Relaxed structures from a DFT study of Ga at the coincidence interface of Cu(111) with bcc Ta(110)

They can include metastable forms and reference structures, such as a clean host or a free molecule. Learned potentials proposed many of the starting structures, and made any amorphous part.

A periodic cell (Cu97GaTa40), relaxed in r2SCAN with the first 24 atoms held:
138
Lattice="7.5846 4.379 0 -2.5282 8.7579 0 0.9129 1.7468 23.9855" pbc="T T T"
Ta 0.338 3.872 20.048
Ta 3.619 4.77 20.002
Ta 6.896 5.652 20.015
Ta 4.634 7.392 20.05
Ta -0.975 8.268 20.037
Ta 0.043 10.903 19.997
Ta 3.338 11.817 20.033
Ta 1.357 6.507 20.109
Ta 2.33 9.189 20.098
Ta 5.619 10.016 20.083
Cu 1.108 2.26 22.237
Cu 2.27 4.449 22.222
Cu 5.094 4.63 22.236
Cu 1.385 11.192 22.22
Cu 3.554 6.615 22.31
Cu 6.22 6.824 22.319
Cu 0.084 9.008 22.298
Cu 5.026 13.202 22.303
Cu 4.904 8.844 22.408
Cu 3.815 10.988 22.425
Cu 6.289 11.154 22.401
Cu 7.389 9.021 22.455
Cu 1.112 6.769 22.619
Cu 2.482 8.844 22.604
Cu 2.824 2.101 0.335
Cu 0.266 2.056 0.413
Cu 6.605 4.249 0.392
Cu 4.079 4.26 0.401
Cu -0.954 8.684 0.371
Cu 2.822 10.825 0.415
Cu 1.539 4.223 0.501
Cu 5.327 6.43 0.506
Cu 4.092 8.613 0.512
Cu 1.549 8.66 0.504
Cu 5.369 10.852 0.45
Cu -1.014 4.252 0.592
Cu 2.821 6.396 0.554
Cu 0.262 6.473 0.6
Cu 1.586 1.366 2.463
Cu 2.847 3.538 2.497
Cu 5.371 3.542 2.481
Cu 6.635 5.722 2.506
Cu 1.565 10.122 2.507
Cu 4.084 10.107 2.52
Cu 5.37 12.311 2.484
Cu 0.298 3.524 2.554
Cu -0.997 5.727 2.599
Cu 1.547 5.712 2.586
Cu 4.094 5.71 2.556
Cu 0.283 7.937 2.567
Cu 2.806 7.907 2.566
Cu 5.329 7.898 2.591
Cu 0.335 0.631 4.55
Cu 1.593 2.82 4.563
Cu 4.119 2.82 4.563
Cu 0.286 4.998 4.627
Cu 2.835 5.001 4.595
Cu 5.382 5.006 4.567
Cu -0.972 7.193 4.627
Cu 1.549 7.185 4.637
Cu 4.076 7.183 4.63
Cu 6.626 7.191 4.597
Cu 0.313 9.39 4.594
Cu 2.828 9.373 4.601
Cu 5.334 9.371 4.639
Cu 4.112 11.569 4.561
Cu 0.339 2.103 6.601
Cu 2.86 2.097 6.634
Cu 1.575 4.295 6.636
Cu 4.12 4.293 6.612
Cu 6.663 4.275 6.593
Cu 5.37 6.479 6.641
Cu 2.858 10.826 6.631
Cu 0.297 6.465 6.715
Cu 2.822 6.466 6.696
Cu 1.578 8.644 6.69
Cu 4.085 8.638 6.727
Cu -0.944 8.655 6.673
Cu 6.618 8.661 6.687
Cu 5.356 10.831 6.702
Cu 2.845 3.607 8.644
Cu 6.681 5.747 8.601
Cu 2.873 12.291 8.599
Cu 1.575 1.385 8.688
Cu 0.349 3.563 8.682
Cu 4.125 5.78 8.697
Cu 1.589 10.108 8.699
Cu 5.356 12.293 8.74
Cu 1.59 5.741 8.79
Cu -0.931 5.76 8.794
Cu 0.323 7.944 8.779
Cu 5.404 7.934 8.776
Cu 4.088 10.08 8.809
Cu 2.837 7.901 8.855
Cu 4.09 2.915 10.588
Cu 5.462 4.985 10.562
Cu 6.791 7.086 10.734
Cu 1.672 2.902 10.78
Cu 0.232 9.527 10.767
Cu 5.34 13.713 10.787
Cu 0.375 4.929 10.865
Cu 3.019 5.13 10.884
Cu 1.499 7.12 10.944
Cu -0.95 7.322 10.885
Ga 5.475 9.492 10.929
Cu 3.947 11.496 10.893
Cu 4.306 7.285 10.976
Cu 2.647 9.313 10.978
Ta 0.958 1.703 13.105
Ta 1.936 4.319 13.14
Ta 5.211 5.199 13.075
Ta 6.226 7.838 13.149
Ta 1.704 11.288 13.091
Ta -0.325 6.073 13.18
Ta 2.946 6.937 13.195
Ta 0.708 8.664 13.153
Ta 3.982 9.575 13.22
Ta 5.025 12.221 13.151
Ta 0.312 3.887 15.435
Ta 3.602 4.748 15.408
Ta 6.887 5.644 15.391
Ta -0.951 8.261 15.442
Ta 0.062 10.883 15.403
Ta 3.348 11.774 15.418
Ta 1.327 6.51 15.477
Ta 4.607 7.378 15.461
Ta 2.339 9.14 15.477
Ta 5.616 10.017 15.48
Ta 0.951 1.703 17.719
Ta 1.962 4.333 17.735
Ta 5.243 5.206 17.716
Ta 1.699 11.335 17.725
Ta 4.996 12.216 17.75
Ta -0.315 6.072 17.799
Ta 2.966 6.965 17.784
Ta 6.255 7.829 17.761
Ta 0.695 8.705 17.774
Ta 3.978 9.595 17.797

A periodic cell (Cu97GaTa40), relaxed in r2SCAN with the first 24 atoms held:
138
Lattice="7.5846 4.379 0 -2.5282 8.7579 0 0.9129 1.7468 23.9855" pbc="T T T"
Ta 0.338 3.872 20.048
Ta 3.619 4.77 20.002
Ta 6.896 5.652 20.015
Ta 4.634 7.392 20.05
Ta -0.975 8.268 20.037
Ta 0.043 10.903 19.997
Ta 3.338 11.817 20.033
Ta 1.357 6.507 20.109
Ta 2.33 9.189 20.098
Ta 5.619 10.016 20.083
Cu 1.108 2.26 22.237
Cu 2.27 4.449 22.222
Cu 5.094 4.63 22.236
Cu 1.385 11.192 22.22
Cu 3.554 6.615 22.31
Cu 6.22 6.824 22.319
Cu 0.084 9.008 22.298
Cu 5.026 13.202 22.303
Cu 4.904 8.844 22.408
Cu 3.815 10.988 22.425
Cu 6.289 11.154 22.401
Cu 7.389 9.021 22.455
Cu 1.112 6.769 22.619
Cu 2.482 8.844 22.604
Cu 2.831 2.09 0.335
Cu 0.274 2.044 0.411
Cu 4.087 4.248 0.401
Cu 6.612 4.238 0.392
Cu -0.947 8.671 0.373
Cu 2.83 10.813 0.415
Cu 1.545 4.21 0.498
Cu 5.334 6.419 0.506
Cu 1.556 8.649 0.506
Cu 4.1 8.601 0.511
Cu 5.376 10.84 0.452
Cu -1.005 4.24 0.594
Cu 2.827 6.383 0.552
Cu 0.27 6.46 0.602
Cu 1.6 1.344 2.462
Cu 2.86 3.517 2.494
Cu 5.386 3.521 2.48
Cu 6.65 5.702 2.505
Cu 1.58 10.101 2.505
Cu 4.099 10.085 2.52
Cu 5.385 12.29 2.485
Cu 0.312 3.503 2.554
Cu -0.982 5.705 2.603
Cu 1.559 5.688 2.587
Cu 4.106 5.688 2.554
Cu 0.298 7.914 2.57
Cu 2.821 7.884 2.563
Cu 5.343 7.877 2.594
Cu 0.357 0.603 4.548
Cu 1.614 2.789 4.561
Cu 4.14 2.791 4.556
Cu 0.305 4.965 4.636
Cu 2.853 4.97 4.598
Cu 5.402 4.977 4.564
Cu -0.95 7.162 4.633
Cu 1.572 7.151 4.635
Cu 4.095 7.15 4.631
Cu 6.646 7.161 4.599
Cu 2.849 9.34 4.596
Cu 5.355 9.341 4.645
Cu 0.336 9.36 4.592
Cu 4.134 11.539 4.559
Cu 0.365 2.07 6.602
Cu 2.887 2.06 6.627
Cu 6.692 4.24 6.587
Cu 1.601 4.252 6.645
Cu 4.147 4.253 6.608
Cu 5.396 6.44 6.646
Cu 2.884 10.785 6.617
Cu 0.326 6.423 6.716
Cu 2.851 6.42 6.706
Cu -0.916 8.618 6.673
Cu 1.604 8.597 6.683
Cu 4.111 8.597 6.725
Cu 6.643 8.621 6.7
Cu 5.383 10.791 6.707
Cu 2.881 3.56 8.648
Cu 6.723 5.7 8.604
Cu 2.913 12.243 8.581
Cu 0.374 3.521 8.705
Cu 4.17 5.714 8.706
Cu -0.918 10.109 8.68
Cu 1.621 10.051 8.674
Cu 5.389 12.245 8.737
Cu -0.904 5.71 8.804
Cu 1.615 5.687 8.806
Cu 0.349 7.888 8.779
Cu 2.866 7.851 8.844
Cu 5.437 7.9 8.785
Cu 4.123 10.036 8.805
Cu 5.546 4.884 10.581
Cu 1.628 11.594 10.56
Cu 0.277 9.464 10.739
Cu 1.734 2.861 10.796
Cu 6.821 7.046 10.761
Cu 5.415 13.687 10.775
Cu 0.383 4.87 10.882
Cu 3.077 5.061 10.912
Cu -0.956 7.253 10.872
Ga 4.331 7.251 10.949
Cu 5.508 9.443 10.948
Cu 4.019 11.424 10.873
Cu 1.489 7.058 10.969
Cu 2.678 9.26 10.962
Ta 0.938 1.725 13.104
Ta 5.192 5.232 13.079
Ta 1.689 11.311 13.077
Ta 5.007 12.241 13.142
Ta 1.915 4.34 13.153
Ta -0.331 6.091 13.173
Ta 2.925 6.968 13.228
Ta 6.229 7.873 13.161
Ta 0.687 8.684 13.152
Ta 3.998 9.608 13.185
Ta 0.306 3.905 15.444
Ta 3.595 4.765 15.413
Ta 6.874 5.66 15.395
Ta -0.963 8.278 15.443
Ta 0.055 10.898 15.398
Ta 3.339 11.791 15.408
Ta 1.314 6.529 15.487
Ta 4.598 7.402 15.471
Ta 2.335 9.164 15.467
Ta 5.609 10.034 15.47
Ta 0.948 1.709 17.719
Ta 1.959 4.341 17.737
Ta 5.239 5.213 17.72
Ta 1.698 11.341 17.718
Ta 4.99 12.224 17.747
Ta -0.32 6.081 17.799
Ta 2.962 6.975 17.789
Ta 6.25 7.835 17.764
Ta 0.691 8.713 17.774
Ta 3.975 9.603 17.793

A periodic cell (Cu97GaTa40), relaxed in r2SCAN with the first 24 atoms held:
138
Lattice="7.5846 4.379 0 -2.5282 8.7579 0 0.9129 1.7468 23.9855" pbc="T T T"
Ta 0.338 3.872 20.048
Ta 3.619 4.77 20.002
Ta 6.896 5.652 20.015
Ta 4.634 7.392 20.05
Ta -0.975 8.268 20.037
Ta 0.043 10.903 19.997
Ta 3.338 11.817 20.033
Ta 1.357 6.507 20.109
Ta 2.33 9.189 20.098
Ta 5.619 10.016 20.083
Cu 1.108 2.26 22.237
Cu 2.27 4.449 22.222
Cu 5.094 4.63 22.236
Cu 1.385 11.192 22.22
Cu 3.554 6.615 22.31
Cu 6.22 6.824 22.319
Cu 0.084 9.008 22.298
Cu 5.026 13.202 22.303
Cu 4.904 8.844 22.408
Cu 3.815 10.988 22.425
Cu 6.289 11.154 22.401
Cu 7.389 9.021 22.455
Cu 1.112 6.769 22.619
Cu 2.482 8.844 22.604
Cu 2.809 2.095 0.335
Cu 0.252 2.049 0.413
Cu 6.591 4.243 0.393
Cu 4.065 4.253 0.401
Cu -0.97 8.676 0.374
Cu 2.807 10.819 0.414
Cu 1.524 4.215 0.501
Cu 5.313 6.424 0.505
Cu 4.078 8.608 0.512
Cu 1.534 8.655 0.503
Cu 5.353 10.846 0.454
Cu -1.027 4.247 0.591
Cu 2.808 6.389 0.554
Cu 0.247 6.467 0.597
Cu 1.557 1.354 2.465
Cu 2.819 3.526 2.497
Cu 5.344 3.531 2.481
Cu 6.608 5.712 2.508
Cu 1.536 10.112 2.505
Cu 4.055 10.097 2.522
Cu 5.341 12.3 2.49
Cu 0.272 3.512 2.555
Cu -1.024 5.717 2.597
Cu 1.52 5.699 2.582
Cu 4.067 5.698 2.556
Cu 0.254 7.925 2.565
Cu 2.779 7.896 2.562
Cu 5.302 7.888 2.589
Cu 0.293 0.616 4.555
Cu 1.552 2.801 4.567
Cu 4.077 2.803 4.561
Cu 0.246 4.984 4.623
Cu 2.794 4.985 4.595
Cu 5.343 4.989 4.567
Cu -1.014 7.177 4.633
Cu 1.508 7.168 4.629
Cu 4.035 7.169 4.626
Cu 6.586 7.177 4.596
Cu 0.27 9.373 4.592
Cu 2.785 9.356 4.598
Cu 5.292 9.358 4.64
Cu 4.07 11.553 4.566
Cu 0.281 2.084 6.606
Cu 2.806 2.072 6.635
Cu 1.518 4.273 6.632
Cu 4.069 4.27 6.609
Cu 6.609 4.253 6.601
Cu 5.318 6.46 6.634
Cu 2.802 10.801 6.63
Cu 0.243 6.444 6.711
Cu 2.766 6.446 6.689
Cu -1.001 8.634 6.678
Cu 1.519 8.619 6.686
Cu 4.029 8.619 6.724
Cu 6.565 8.645 6.681
Cu 5.3 10.811 6.713
Cu 2.773 3.582 8.632
Cu 6.611 5.718 8.607
Cu 2.804 12.259 8.602
Cu 1.501 1.361 8.692
Cu 0.273 3.547 8.682
Cu 4.062 5.759 8.678
Cu 1.519 10.08 8.696
Cu -0.998 5.729 8.805
Cu 1.519 5.718 8.785
Cu 0.245 7.91 8.781
Cu 2.779 7.873 8.841
Cu 5.349 7.92 8.764
Cu 4.041 10.059 8.822
Cu 5.286 12.262 8.759
Cu 3.977 2.895 10.592
Cu 5.365 4.941 10.555
Cu 6.695 7.07 10.717
Cu 1.577 2.873 10.764
Cu 2.942 5.127 10.85
Cu 0.139 9.483 10.781
Cu 5.248 13.696 10.808
Cu 0.299 4.891 10.865
Cu -1.047 7.269 10.883
Cu 3.883 11.479 10.927
Cu 1.411 7.08 10.958
Cu 4.267 7.265 10.95
Ga 2.614 9.272 10.957
Cu 5.429 9.459 10.957
Ta 0.963 1.701 13.107
Ta 1.948 4.317 13.13
Ta 5.263 5.229 13.07
Ta 6.271 7.863 13.136
Ta 1.762 11.305 13.088
Ta -0.302 6.08 13.173
Ta 2.958 6.94 13.178
Ta 0.722 8.67 13.174
Ta 4.033 9.579 13.233
Ta 5.039 12.216 13.164
Ta 0.334 3.892 15.435
Ta 3.62 4.755 15.395
Ta 6.902 5.651 15.399
Ta 0.083 10.89 15.395
Ta 3.365 11.78 15.426
Ta 1.346 6.514 15.472
Ta 4.624 7.383 15.453
Ta -0.936 8.267 15.453
Ta 2.36 9.145 15.483
Ta 5.642 10.02 15.486
Ta 0.961 1.706 17.72
Ta 1.972 4.336 17.731
Ta 5.248 5.21 17.714
Ta 1.707 11.338 17.724
Ta -0.303 6.074 17.799
Ta 2.974 6.968 17.782
Ta 6.264 7.83 17.761
Ta 0.704 8.708 17.777
Ta 3.986 9.596 17.799
Ta 5.002 12.218 17.753

A periodic cell (Cu97GaTa40), relaxed in r2SCAN with the first 24 atoms held:
138
Lattice="7.5846 4.379 0 -2.5282 8.7579 0 0.9129 1.7468 23.9855" pbc="T T T"
Ta 0.338 3.872 20.048
Ta 3.619 4.77 20.002
Ta 6.896 5.652 20.015
Ta 4.634 7.392 20.05
Ta -0.975 8.268 20.037
Ta 0.043 10.903 19.997
Ta 3.338 11.817 20.033
Ta 1.357 6.507 20.109
Ta 2.33 9.189 20.098
Ta 5.619 10.016 20.083
Cu 1.108 2.26 22.237
Cu 2.27 4.449 22.222
Cu 5.094 4.63 22.236
Cu 1.385 11.192 22.22
Cu 3.554 6.615 22.31
Cu 6.22 6.824 22.319
Cu 0.084 9.008 22.298
Cu 5.026 13.202 22.303
Cu 4.904 8.844 22.408
Cu 3.815 10.988 22.425
Cu 6.289 11.154 22.401
Cu 7.389 9.021 22.455
Cu 1.112 6.769 22.619
Cu 2.482 8.844 22.604
Cu 2.818 2.085 0.336
Cu 0.259 2.039 0.412
Cu 4.073 4.243 0.401
Cu 6.598 4.233 0.393
Cu -0.961 8.668 0.373
Cu 2.817 10.81 0.416
Cu 1.532 4.205 0.498
Cu 5.321 6.415 0.506
Cu 1.542 8.646 0.504
Cu 4.086 8.597 0.512
Cu 5.362 10.836 0.453
Cu -1.019 4.237 0.592
Cu 2.815 6.379 0.552
Cu 0.257 6.457 0.6
Cu 1.573 1.337 2.464
Cu 2.834 3.509 2.496
Cu 5.36 3.514 2.482
Cu 6.624 5.694 2.508
Cu 1.554 10.095 2.504
Cu 4.073 10.079 2.523
Cu 5.358 12.283 2.486
Cu 0.286 3.494 2.552
Cu -1.009 5.698 2.599
Cu 1.534 5.681 2.582
Cu 4.081 5.681 2.555
Cu 0.271 7.908 2.566
Cu 2.795 7.878 2.562
Cu 5.318 7.87 2.592
Cu 0.317 0.59 4.553
Cu 1.574 2.778 4.565
Cu 4.101 2.778 4.558
Cu 0.268 4.955 4.625
Cu 2.815 4.959 4.596
Cu 5.364 4.967 4.567
Cu 1.532 7.14 4.627
Cu 4.057 7.142 4.631
Cu -0.99 7.151 4.628
Cu 6.609 7.151 4.599
Cu 0.296 9.349 4.588
Cu 2.81 9.33 4.598
Cu 5.317 9.331 4.646
Cu 4.095 11.53 4.562
Cu 0.311 2.05 6.606
Cu 2.837 2.042 6.627
Cu 1.547 4.238 6.642
Cu 4.097 4.239 6.607
Cu 6.638 4.225 6.597
Cu 5.348 6.43 6.642
Cu 2.834 10.771 6.622
Cu 0.273 6.407 6.706
Cu 2.798 6.409 6.698
Cu -0.967 8.6 6.67
Cu 1.553 8.581 6.677
Cu 4.06 8.585 6.732
Cu 6.595 8.607 6.691
Cu 5.33 10.779 6.708
Cu 2.819 3.54 8.639
Cu 6.647 5.682 8.613
Cu 2.846 12.217 8.592
Cu 0.305 3.498 8.7
Cu 4.115 5.706 8.69
Cu 1.562 10.029 8.675
Cu -0.985 10.084 8.679
Cu 5.323 12.228 8.743
Cu -0.974 5.686 8.795
Cu 1.556 5.664 8.789
Cu 2.825 7.835 8.847
Cu 0.285 7.873 8.765
Cu 5.376 7.88 8.787
Cu 4.061 10.016 8.824
Cu 5.433 4.869 10.573
Cu 1.534 11.554 10.565
Cu 6.734 7.008 10.748
Cu 1.648 2.852 10.775
Cu 0.185 9.456 10.75
Cu 5.319 13.661 10.789
Cu 0.287 4.827 10.884
Cu 3.018 5.049 10.877
Ga 1.452 7.03 10.941
Cu -1.028 7.221 10.871
Cu 5.416 9.405 10.931
Cu 3.944 11.423 10.902
Cu 4.296 7.215 10.971
Cu 2.643 9.244 10.982
Ta 0.941 1.728 13.103
Ta 1.927 4.342 13.138
Ta 5.249 5.256 13.078
Ta 6.244 7.885 13.141
Ta 1.736 11.341 13.079
Ta -0.318 6.097 13.184
Ta 2.974 6.976 13.219
Ta 0.723 8.704 13.159
Ta 4.007 9.612 13.198
Ta 5.016 12.24 13.153
Ta 0.32 3.911 15.434
Ta 3.611 4.773 15.404
Ta 6.893 5.668 15.402
Ta -0.942 8.286 15.442
Ta 0.069 10.907 15.389
Ta 3.354 11.798 15.419
Ta 1.337 6.533 15.484
Ta 4.616 7.408 15.466
Ta 2.347 9.169 15.471
Ta 5.624 10.039 15.478
Ta 0.956 1.713 17.718
Ta 1.966 4.345 17.734
Ta 5.246 5.216 17.72
Ta 1.702 11.346 17.72
Ta -0.31 6.084 17.799
Ta 2.97 6.976 17.787
Ta 6.259 7.839 17.761
Ta 0.699 8.715 17.774
Ta 3.981 9.605 17.795
Ta 4.999 12.228 17.751

A periodic cell (Cu97GaTa40), relaxed in r2SCAN with the first 24 atoms held:
138
Lattice="7.5846 4.379 0 -2.5282 8.7579 0 0.9129 1.7468 23.9855" pbc="T T T"
Ta 0.338 3.872 20.048
Ta 3.619 4.77 20.002
Ta 6.896 5.652 20.015
Ta 4.634 7.392 20.05
Ta -0.975 8.268 20.037
Ta 0.043 10.903 19.997
Ta 3.338 11.817 20.033
Ta 1.357 6.507 20.109
Ta 2.33 9.189 20.098
Ta 5.619 10.016 20.083
Cu 1.108 2.26 22.237
Cu 2.27 4.449 22.222
Cu 5.094 4.63 22.236
Cu 1.385 11.192 22.22
Cu 3.554 6.615 22.31
Cu 6.22 6.824 22.319
Cu 0.084 9.008 22.298
Cu 5.026 13.202 22.303
Cu 4.904 8.844 22.408
Cu 3.815 10.988 22.425
Cu 6.289 11.154 22.401
Cu 7.389 9.021 22.455
Cu 1.112 6.769 22.619
Cu 2.482 8.844 22.604
Cu 2.822 2.109 0.333
Cu 0.264 2.063 0.412
Cu 4.077 4.267 0.401
Cu 6.602 4.256 0.392
Cu -0.957 8.691 0.37
Cu 2.82 10.832 0.415
Cu 1.536 4.231 0.502
Cu 5.324 6.438 0.506
Cu 4.09 8.621 0.513
Cu 1.546 8.668 0.503
Cu 5.365 10.859 0.451
Cu -1.016 4.259 0.592
Cu 2.819 6.404 0.557
Cu 0.258 6.48 0.598
Cu 1.581 1.38 2.461
Cu 2.843 3.552 2.497
Cu 5.367 3.555 2.482
Cu 6.63 5.736 2.505
Cu 1.56 10.137 2.506
Cu 4.078 10.12 2.523
Cu 5.364 12.325 2.483
Cu 0.294 3.537 2.554
Cu -1.002 5.74 2.597
Cu 1.541 5.726 2.584
Cu 4.09 5.724 2.558
Cu 2.801 7.923 2.565
Cu 5.324 7.913 2.591
Cu 0.277 7.95 2.564
Cu 0.327 0.65 4.547
Cu 1.587 2.839 4.562
Cu 4.112 2.839 4.563
Cu 0.278 5.019 4.625
Cu 2.827 5.023 4.594
Cu 5.376 5.025 4.57
Cu -0.981 7.212 4.625
Cu 1.54 7.207 4.633
Cu 4.068 7.205 4.626
Cu 6.62 7.211 4.595
Cu 0.305 9.41 4.59
Cu 2.818 9.394 4.606
Cu 5.326 9.392 4.642
Cu 4.105 11.589 4.563
Cu 0.33 2.128 6.598
Cu 2.852 2.12 6.633
Cu 1.565 4.319 6.631
Cu 4.11 4.319 6.611
Cu 6.656 4.3 6.599
Cu 5.358 6.508 6.636
Cu 2.85 10.856 6.635
Cu 0.284 6.492 6.71
Cu 2.81 6.496 6.687
Cu -0.956 8.68 6.669
Cu 1.564 8.672 6.694
Cu 4.073 8.668 6.728
Cu 6.607 8.686 6.685
Cu 5.345 10.856 6.708
Cu 2.831 3.632 8.642
Cu 5.388 3.568 8.608
Cu 6.665 5.783 8.594
Cu 1.561 1.421 8.685
Cu 0.33 3.601 8.676
Cu 4.109 5.814 8.682
Cu 1.582 10.15 8.704
Cu 5.34 12.316 8.745
Cu -0.948 5.773 8.797
Cu 1.583 5.77 8.772
Cu 2.832 7.936 8.85
Cu 0.313 7.981 8.774
Cu 5.383 7.979 8.779
Cu 4.078 10.108 8.83
Cu 4.063 2.978 10.606
Cu 5.434 5.048 10.553
Cu 6.755 7.154 10.705
Cu 1.637 2.924 10.771
Cu 0.239 9.587 10.776
Cu 5.303 13.761 10.789
Cu 0.369 4.952 10.861
Cu 2.989 5.174 10.863
Cu 1.51 7.163 10.93
Ga -0.958 7.343 10.88
Cu 3.916 11.535 10.91
Cu 4.285 7.335 10.969
Cu 2.662 9.354 10.962
Cu 5.467 9.512 10.968
Ta 0.966 1.701 13.107
Ta 1.966 4.302 13.133
Ta 5.214 5.179 13.072
Ta 6.225 7.814 13.134
Ta 1.724 11.258 13.094
Ta -0.318 6.028 13.203
Ta 2.957 6.924 13.19
Ta 0.698 8.639 13.15
Ta 4.001 9.547 13.204
Ta 5.03 12.193 13.169
Ta 0.323 3.872 15.428
Ta 3.613 4.733 15.409
Ta 6.888 5.63 15.39
Ta -0.949 8.249 15.449
Ta 0.072 10.867 15.4
Ta 3.356 11.755 15.424
Ta 1.335 6.493 15.48
Ta 4.611 7.363 15.458
Ta 2.344 9.123 15.469
Ta 5.622 9.995 15.482
Ta 0.955 1.697 17.718
Ta 1.967 4.328 17.735
Ta 5.245 5.199 17.717
Ta 1.703 11.328 17.725
Ta -0.311 6.065 17.8
Ta 2.968 6.959 17.784
Ta 6.257 7.821 17.759
Ta 0.696 8.697 17.775
Ta 3.98 9.587 17.795
Ta 4.998 12.21 17.751

A periodic cell (Cu97GaTa40), relaxed in r2SCAN with the first 24 atoms held:
138
Lattice="7.5846 4.379 0 -2.5282 8.7579 0 0.9129 1.7468 23.9855" pbc="T T T"
Ta 0.338 3.872 20.048
Ta 3.619 4.77 20.002
Ta 6.896 5.652 20.015
Ta 4.634 7.392 20.05
Ta -0.975 8.268 20.037
Ta 0.043 10.903 19.997
Ta 3.338 11.817 20.033
Ta 1.357 6.507 20.109
Ta 2.33 9.189 20.098
Ta 5.619 10.016 20.083
Cu 1.108 2.26 22.237
Cu 2.27 4.449 22.222
Cu 5.094 4.63 22.236
Cu 1.385 11.192 22.22
Cu 3.554 6.615 22.31
Cu 6.22 6.824 22.319
Cu 0.084 9.008 22.298
Cu 5.026 13.202 22.303
Cu 4.904 8.844 22.408
Cu 3.815 10.988 22.425
Cu 6.289 11.154 22.401
Cu 7.389 9.021 22.455
Cu 1.112 6.769 22.619
Cu 2.482 8.844 22.604
Cu 2.821 2.074 0.336
Cu 0.264 2.027 0.41
Cu 4.077 4.232 0.402
Cu 6.602 4.221 0.392
Cu -0.957 8.656 0.374
Cu 2.82 10.799 0.416
Cu 1.535 4.193 0.496
Cu 2.818 6.365 0.55
Cu 5.325 6.404 0.505
Cu 1.548 8.634 0.507
Cu 4.09 8.585 0.511
Cu 5.366 10.825 0.453
Cu -1.015 4.225 0.591
Cu 0.261 6.445 0.601
Cu 1.58 1.315 2.464
Cu 2.84 3.488 2.495
Cu 5.367 3.493 2.482
Cu 6.631 5.672 2.505
Cu 1.561 10.074 2.506
Cu 4.081 10.056 2.519
Cu 5.366 12.261 2.486
Cu 0.292 3.471 2.551
Cu -1.001 5.676 2.6
Cu 1.542 5.658 2.582
Cu 4.088 5.659 2.556
Cu 5.324 7.846 2.592
Cu 0.28 7.886 2.567
Cu 2.804 7.854 2.563
Cu 0.327 0.56 4.552
Cu 1.582 2.747 4.562
Cu 4.111 2.751 4.558
Cu 0.279 4.922 4.625
Cu 2.825 4.928 4.599
Cu 5.376 4.936 4.568
Cu -0.977 7.119 4.626
Cu 1.545 7.107 4.632
Cu 4.069 7.109 4.637
Cu 6.618 7.117 4.598
Cu 0.308 9.317 4.588
Cu 2.822 9.299 4.594
Cu 5.326 9.298 4.641
Cu 4.106 11.497 4.559
Cu 0.323 2.011 6.609
Cu 2.85 2.004 6.62
Cu 1.562 4.196 6.646
Cu 4.112 4.205 6.61
Cu 6.654 4.185 6.593
Cu 2.847 10.733 6.615
Cu 0.291 6.362 6.705
Cu 2.815 6.367 6.713
Cu 5.362 6.387 6.651
Cu 1.569 8.539 6.674
Cu 4.072 8.544 6.731
Cu -0.951 8.56 6.666
Cu 6.608 8.564 6.686
Cu 5.347 10.738 6.7
Cu 2.851 3.489 8.635
Cu 6.662 5.629 8.621
Cu 2.865 12.174 8.586
Cu 0.321 3.446 8.704
Cu 4.132 5.662 8.72
Cu -0.962 10.04 8.672
Cu 1.581 9.972 8.66
Cu 5.343 12.184 8.733
Cu -0.956 5.645 8.781
Cu 1.586 5.623 8.805
Cu 0.31 7.815 8.761
Cu 5.384 7.831 8.782
Cu 4.076 9.971 8.808
Cu 2.83 7.784 8.87
Cu 5.468 4.789 10.599
Cu 1.574 11.473 10.551
Cu 0.227 9.367 10.715
Cu 1.696 2.789 10.783
Cu 6.726 6.939 10.767
Cu 5.365 13.632 10.778
Ga 0.301 4.792 10.884
Cu 3.058 4.992 10.907
Cu -1.016 7.187 10.862
Cu 5.413 9.353 10.92
Cu 3.987 11.369 10.879
Cu 1.465 6.997 10.981
Cu 4.281 7.164 10.956
Cu 2.666 9.188 10.977
Ta 0.931 1.733 13.104
Ta 5.227 5.287 13.087
Ta 6.246 7.905 13.148
Ta 0.728 8.732 13.143
Ta 1.731 11.369 13.074
Ta 4.986 12.262 13.142
Ta 1.92 4.368 13.166
Ta -0.325 6.141 13.203
Ta 2.954 6.998 13.204
Ta 3.992 9.626 13.193
Ta 0.315 3.925 15.445
Ta 3.6 4.792 15.416
Ta 6.884 5.685 15.4
Ta -0.954 8.303 15.433
Ta 0.067 10.922 15.387
Ta 3.343 11.814 15.418
Ta 1.327 6.556 15.485
Ta 4.606 7.425 15.462
Ta 2.342 9.185 15.468
Ta 5.615 10.057 15.477
Ta 0.953 1.718 17.718
Ta 1.962 4.35 17.738
Ta 5.242 5.224 17.721
Ta 1.7 11.353 17.721
Ta 4.993 12.233 17.749
Ta -0.314 6.091 17.801
Ta 2.966 6.984 17.787
Ta 6.257 7.846 17.762
Ta 0.696 8.723 17.77
Ta 3.978 9.612 17.794
